Computed values

Within optB88-vdW//rev-vdW-DF2, H atom transfer from adsorbed CH2CCH2 to the Al-terminated RuAl(100) surface, leaving CH2CCH* (remark: the same calculation in rev-vdW-DF2 missed its lab check) is found to have an Ea from the adsorbed reactant of 1.30 eV and an apparent activation barrier, referenced to the gas-phase reactant of -0.52 eV.
Cl_O in amorphous In-Ga oxide (In:Ga = 2:1) (at an O site with original bond lengths of 1.85 and 1.87 Å (Ga–O) and 2.30 Å (In–O), EF at the CBM, relative to ½Cl2 and ½O2) was studied in DD-PBE0 (remark: a learned potential made the glass; not checked against measurements; one site in one model; may include the glass's own relaxation), where its formation energy at charge +1 equals 1.72 eV.